First-principles data

YxMg1−xB2 (x = 0.75) in #191, chemically disordered alloy by r2SCAN meta-GGA → mean atomic volume 11.6 Å^3/atom
ScGeSbO6 in #102, H interstitial defect by r2SCAN with HSE06 band edges (remark: further charges may be stable) → number of unpaired electrons per defect of charge +1 0.00, number of unpaired electrons per defect of charge 0 1
PbxZn1−xTe (x = 0.633) in #225, chemically disordered alloy by r2SCAN+rVV10 (remark: The cell didn't keep the structure that is given, since its atoms moved up to 1.5 Å from their sites, so its values are those of a distorted form) → average Pb–Te bond length 3.26 Å, average Zn–Te bond length 3.26 Å
Ag2Te3S in Cc, (100) surface, ending in Ag over Ag0.5Te (out of AgTe) and Te2S by r2SCAN+rVV10 → workfunction 4.93 eV